Calculated properties

[DFT-r2SCAN] PbSi₂O₆ (space group P-31m): mass per unit volume = 6.83 g/cm^3, energy relative to the most stable decomposition products = 66 meV per atom, atomisation energy per atom = 5.51 eV per atom
[DFT-r2SCAN] EuGaGeH (space group P3m1): mass per unit volume = 6.81 g/cm^3, energy relative to the most stable decomposition products = -36 meV per atom, atomisation energy per atom = 3.42 eV per atom, Fermi-level density of states = 0.05 per eV per atom
[DFT-r2SCAN] Ba₃AlGeF₅ (space group R-3m): mass per unit volume = 4.77 g/cm^3, energy relative to the most stable decomposition products = 23 meV per atom, atomisation energy per atom = 5.05 eV per atom
[r2SCAN+rVV10] NiSn17OSe35 (space group Cm): mass per unit volume = 5.81 g/cm^3, energy relative to the most stable decomposition products = 41 meV per atom, atomisation energy per atom = 3.42 eV per atom
[DFT-r2SCAN] Y2Zr3IrPt2 (space group Cmcm): mass per unit volume = 10.18 g/cm^3, energy relative to the most stable decomposition products = 65 meV per atom, atomisation energy per atom = 6.40 eV per atom, Fermi-level density of states = 0.95 per eV per atom
[DFT-r2SCAN] K₂Pt₇ (space group R-3m): mass per unit volume = 14.09 g/cm^3, energy relative to the most stable decomposition products = 54 meV per atom, atomisation energy per atom = 4.77 eV per atom, Fermi-level density of states = 0.59 per eV per atom
[r2SCAN+rVV10] tetragonal caesium azide (space group I4/mcm): mass per unit volume = 3.46 g/cm^3, energy relative to the most stable decomposition products = -20 meV per atom, atomisation energy per atom = 4.04 eV per atom; vs experiment: density = 3.5 g/cm³ (approximate)
[DFT-r2SCAN] Rh₃TlC (space group Pm-3m): mass per unit volume = 12.51 g/cm^3, energy relative to the most stable decomposition products = 42 meV per atom, atomisation energy per atom = 5.17 eV per atom, Fermi-level density of states = 0.17 per eV per atom